| crystal | symmetry | case | functional | remark | result |
|---|---|---|---|---|---|
| CH3CH2OH(ads) → CH3CHOH(ads) + H(ads) on Mo(110) at a (CH3)3CN precoverage of 2.9 nm⁻² | - | supercell area of 1.75 nm² | RPBE//rev-vdW-DF2 | the clean surface's cell may differ in width | energy of the transition state less that on the clean surface, both relative to the gas 0.98 eV |
| Au_6/TiO2(110) (rutile, clean surface) | - | most favorable adsorption geometry found, cluster unreacted with the surface | HSE06+D3(BJ)//r2SCAN+rVV10 | the same calculation in r2SCAN+rVV10 missed its lab check; depends on the slab's thickness | binding energy per atom against isolated adatoms (positive if bound) 1.51 eV; binding energy per atom against free atoms (positive if bound) 2.33 eV; energy to split into adsorbed clusters of 4 and 2 atoms 0.70 eV |
| amorphous gallium zinc oxide with an atomic Ga:Zn ratio of 1:2 | - | O atom (bonded to 4 Zn at 1.92 to 2.11 Å), pristine, quenched model 7 | LAK on r2SCAN geometries | such values missed their lab check; a learned potential made the glass | quadrupole coupling C_Q of ¹⁷O 1.61 MHz |
| amorphous InGaZnO_x (In/Ga/Zn molar ratio 2/1/3) | - | O atom (bonded to 3 Zn; 3.31 Å from the defect) at an O vacancy with one H 3.6 Å away (charge -1; as H on metal; the missing O was bonded to 1 In, 2 Ga and 1 Zn; the metals nearest to the vacant site are Ga at 1.3 Å, In at 1.7 Å, Zn at 2.7 Å, Ga at 3.1 Å and Zn at 3.3 Å) | HSE06 on r2SCAN geometries | such values missed their lab check; a learned potential made the glass; metals trap two of the electrons, and in HSE06 such forms are almost never as stable as charge +1; the sign means little, as η is near 1 | quadrupole coupling C_Q of ¹⁷O 2.28 MHz |
| InGaZnO4 | P2/m | F–W complex (F_i–W_In), Ga and Zn ordered in rows, charge +1, spin 1/2, on the In site with 6 O at a mean 2.19 Å, about Cs symmetry, nucleus: W with 6 O at 1.74 to 2.08 Å, part of the defect and with the most spin | r2SCAN on HSE06 geometries | transition-metal guests' couplings missed their lab check; sensitive to the k-mesh; the orbital term is left out, and may be large; the isotropic part lacks core polarization; in a test radical the isotropic part was over 25% off the all-electron value | axial ¹⁸³W hyperfine coupling b (A∥ = a + 2b) -29.0 MHz |
| Cu2O(111) (clean surface) | - | C atom (bonded to O and Mo, and to O and 2 Cu of the surface) of intact adsorbed Mo(CO)6, adsorbate coverage of 0.81 per nm² | r2SCAN ΔSCF on r2SCAN+rVV10 geometries | its lab check passed, but had no case like this; another termination may be more stable; the surface is metastable, as it has a lower form; partly dissociated, with a bond stretched by over 18%; includes a rearrangement of the slab; a bond of the surface opens; less sure, as electrons probably drifted into a level that the hole pulls down | core-level C 1s binding energy (from the vacuum level of the adsorbate-free surface, calibrated to one measured line) 292.24 eV |
| the aqueous cleavage of the Si-Sb bond of SiH2(OH)-SbH2 (a cluster model of antimony-doped silicon) by water (helped by H3PO4) | - | 3 further explicit waters, etchant at 1 mol/L, direct path with no adduct | LC-ωPBE-D3(BJ)/SMD//B3LYP-D4 | this method missed its lab check | Gibbs energy of the reactant complex relative to the separated reactants (25 °C) 22.6 kJ/mol; Gibbs energy of the first transition state relative to the separated reactants (Si-O forms, Si-Sb breaks and H transfer, 25 °C) 78.1 kJ/mol; Gibbs energy of the intermediate relative to the separated reactants (with the bond broken and a new group on the center, 25 °C) 60.1 kJ/mol; Gibbs energy of the second transition state relative to the separated reactants (H transfer, 25 °C) 66.3 kJ/mol; Gibbs energy of the product complex relative to the separated reactants (25 °C) -48.7 kJ/mol |
| ordered Hf0.5Zr0.5O2 | Pc | C–C complex (C_O–C_O), polar orthorhombic phase, Hf and Zr in alternate (001) planes, charge -1, spin 1/2, on the O site with 2 Hf and 2 Zr at a mean 2.19 Å and the O site with 2 Hf and 2 Zr at a mean 2.19 Å, about C1 symmetry, nucleus: C with 1 C at 1.46 Å, 2 Zr at 2.19 to 2.21 Å and 2 Hf at 2.33 to 2.56 Å, part of the defect and with the most spin | HSE | this charge is never the stable one | isotropic ¹³C hyperfine coupling a 26.6 MHz; axial ¹³C hyperfine coupling b (A∥ = a + 2b) 36.3 MHz; net spin on the atom (in its Voronoi cell) 0.401 electrons; net s spin on the atom (in its PAW sphere) 0.010 electrons; net p spin on the atom (in its PAW sphere) 0.194 electrons |
| aqueous [Zn(C7H3NO4)(H2O)4] | - | octahedral, singlet, ligand bound by 1 carboxyl O and 1 ring N; ligand, in any protonation state: dipicolinate | B3LYP-D4/C-PCM with no outer waters | - | bond length from Zn to the ligand's carboxyl O 2.048 Å; bond length from Zn to the ligand's ring N 2.183 Å; shortest bond length from Zn to water 2.141 Å; longest bond length from Zn to water 2.188 Å |
| am-In2O3 | - | O atom (bonded to 3 In at 2.10 to 2.11 Å), pristine, quenched model 5 | r2SCAN with semicore states | such values missed their lab check; a learned potential made the glass | quadrupole coupling C_Q of ¹⁷O 4.75 MHz |
| polar orthorhombic (Pca21) Hf0.5Zr0.5O2 with Si on 6.25% of the cation sites and Ce on 6.25% of the cation sites | - | fully relaxed, one Hf14Zr14Si2Ce2O64 special quasirandom structure (SQS), single-domain, x_1 along the long axis and x_3 along P, with P referenced to fluorite | GGA-PBEsol | not checked against measurements | piezoelectric constant d33 -4.0 pm/V; piezoelectric constant d31 -2.4 pm/V; piezoelectric constant d32 -4.1 pm/V; piezoelectric constant d15 -3.7 pm/V; piezoelectric constant d24 12.1 pm/V; piezoelectric constant d33,f of a clamped film (along c) -6.11 pm/V |
| B4 ZnO | - | Na–N complex (Na_Zn–N_O), charge +2, spin 1, about C1 symmetry, nucleus: N with 1 O at 1.25 Å, 2 Zn at 2.08 to 2.10 Å and 1 Na at 2.77 Å, part of the defect and with the most spin | HSE | - | principal ¹⁴N hyperfine value (smallest in size) -14.2 MHz; principal ¹⁴N hyperfine value (middle in size) 28.8 MHz; principal ¹⁴N hyperfine value (largest in size) 43.3 MHz; core-polarization part of the isotropic ¹⁴N hyperfine coupling -32.2 MHz |